{"compound": "IrCl(CO)3(ads) → Ir(CO)3(ads) + Cl(ads) on Ir(111) at an O precoverage of 7.8 nm⁻²", "system": "surface cell area 1.03 nm²", "method": "optB88-vdW//rev-vdW-DF2", "remark": "the same calculation in rev-vdW-DF2 missed its lab check on clean surfaces' barriers", "activation energy from the adsorbed reactant [eV]": 0.79, "transition-state energy relative to the gas-phase reactant [eV]": -1.08, "TS energy shift, covered minus clean surface, gas-referenced [eV]": 2.00}
{"compound": "reaction Ru(CH2CHCHCH2)(PhEt)* → Ru(PhEt)* + CH2CHCHCH2* on Ru(10-15) precovered with 11.8 H per nm²", "system": "1.69 nm² cell, PhEt: ethylbenzene", "method": "optB88-vdW//rev-vdW-DF2", "remark": "the same calculation in rev-vdW-DF2 missed its lab check on clean surfaces' barriers; an adsorbate's ring lies on the surface, and has nearly left its metal", "activation energy from the adsorbed reactant [eV]": 0.41}
{"compound": "the reaction CH3NH* → CH3N* + H* on Al/Ru-terminated RuAl(110)", "method": "RPBE//rev-vdW-DF2", "activation energy from the adsorbed reactant [eV]": 0.80}
{"compound": "reaction MoH2Cp2* → MoH2(cyclo[CCHCHCHCH])(Cp)* + H* on Mo(110) precovered with 4.6 H per nm²", "system": "surface cell area 1.75 nm²", "method": "rev-vdW-DF2", "remark": "this method missed its lab check on clean surfaces' barriers; an adsorbate's ring lies on the surface, and has nearly left its metal", "activation energy from the adsorbed reactant [eV]": 0.92}
{"compound": "HCHO* → HCO* + H* on acac-precovered Rh(111) (1.9 acac/nm²)", "system": "1.57 nm² cell, acac: acetylacetonate", "method": "RPBE//rev-vdW-DF2", "activation energy from the adsorbed reactant [eV]": 0.14, "transition-state energy relative to the separately adsorbed products [eV]": 0.46}
{"compound": "the reaction Al(CH3CH(CH2)CH3)3Cl* → Al(CH3CH(CH2)CH3)2Cl* + CH3CH(CH2)CH3* on Al-terminated D023-ZrAl3(110)", "method": "rev-vdW-DF2", "remark": "this method missed its lab check; the barrier may be too low, as DFT didn't follow the whole path", "activation energy from the adsorbed reactant [eV]": 0.41}
{"compound": "SiH2Cl2* dissociation to SiH2Cl* + Cl* on the Ni/Si termination of NiSi(111), Cl-precovered at 6.9 nm⁻²", "system": "surface cell area 1.16 nm²", "method": "RPBE//rev-vdW-DF2", "remark": "the reactant is unbound in this method, so this means little", "activation energy from the adsorbed reactant [eV]": 2.18}
{"compound": "reaction Co(iPr-amd)2* → Co(iPr-amd)* + iPr-amd* on Si-terminated CoSi2(111) precovered with 5.4 Cl per nm²", "system": "1.49 nm² cell, iPr-amd: N,N'-diisopropylacetamidinate", "method": "r2SCAN+rVV10//rev-vdW-DF2", "remark": "the same calculation in rev-vdW-DF2 missed its lab check on clean surfaces' barriers; includes a transfer of charge that depends on the cell, and is probably overstated; a lower path may have been missed; may be bound too weakly, as this method favours another spin", "activation energy from the adsorbed reactant [eV]": 2.44}
{"compound": "the reaction NiCp(NO)* → Ni(NO)* + (Cp)* on Ni-terminated δ-Ni2Si(100) (axes b < a < c)", "method": "rev-vdW-DF2", "remark": "this method missed its lab check; an adsorbate's ring lies on the surface, and has nearly left its metal", "activation energy from the adsorbed reactant [eV]": 1.08}
{"compound": "reaction AlH(EtCp)* → Al(EtCp)* + H* on Al-terminated Ni2Al3(10-11)", "method": "RPBE//rev-vdW-DF2", "activation energy from the adsorbed reactant [eV]": 0.02}
{"compound": "reaction Al(N(CH3)2)(iPr-amd)* → Al(iPr-amd)* + N(CH3)2* on Al/Cu-terminated θ-CuAl2(101)", "system": "iPr-amd: N,N'-diisopropylacetamidinate", "method": "optB88-vdW//rev-vdW-DF2", "remark": "the same calculation in rev-vdW-DF2 missed its lab check", "activation energy from the adsorbed reactant [eV]": 0.78}
{"compound": "decomposition of SiH4* to SiH3* + H* over silicon-terminated tetragonal WSi2(112) with preadsorbed bromine (6.4 atoms/nm²)", "system": "surface cell area 1.24 nm²", "method": "optB88-vdW//rev-vdW-DF2", "remark": "the same calculation in rev-vdW-DF2 missed its lab check on clean surfaces' barriers; the surface itself rearranges; the layer has a lower arrangement that the search missed", "activation energy from the adsorbed reactant [eV]": 0.84}